Simulation summary

Compound	Space group	Case	Functional	Remark	Result
Al2BiSb	I-42d	electrons	HSE06 with spin–orbit coupling	-	highest power factor over relaxation time (with a coefficient of at least 100 microvolt per K, 300 K) 15 ×10¹⁰ W/(m K² s)
hexagonal RbZnF3	P63/mmc	electron carriers	HSE06 with spin–orbit coupling	-	highest power factor over relaxation time (300 K) 2.7 ×10¹⁰ W/(m K² s); highest power factor over relaxation time (600 K) 8.4 ×10¹⁰ W/(m K² s); highest power factor over relaxation time (900 K) 15 ×10¹⁰ W/(m K² s)
cubic antiperovskite Ca3GeO	Pm-3m	holes	HSE06 with spin–orbit coupling	-	highest power factor over relaxation time (300 K) 5.3 ×10¹⁰ W/(m K² s); highest power factor over relaxation time (600 K) 18 ×10¹⁰ W/(m K² s); highest power factor over relaxation time (900 K) 35 ×10¹⁰ W/(m K² s)
MgZrO3	R3c	holes	r2SCAN with spin–orbit coupling	The holes are so heavy that they may hop rather than move in bands, which the calculation assumes	highest power factor over relaxation time (300 K) 33 ×10¹⁰ W/(m K² s); highest power factor over relaxation time (600 K) 35 ×10¹⁰ W/(m K² s); highest power factor over relaxation time (900 K) 32 ×10¹⁰ W/(m K² s)